Formula & Space group & System & experimental value & Functional & Remark & Calculated direct band gap [eV] \\
\hline
ordered Hf0.5Zr0.5O2 & P-4m2 & +2.4% shear strain between [001] and [110] & - & AM05 & - & 4.256 \\
Sn2NF & Pmn21 & -3% uniaxial strain along [100] & - & GW (G₀W₀@PBE) & doubtful & 0.382 \\
TiO2 & P3221 & - & TiO2 (anatase, I41/amd): smallest direct gap = 3.5 eV & GLLB-SC & - & 5.924 \\
Mg3Cd5S7Se & P3m1 & - & - & HSE06@PBE & - & 2.082 \\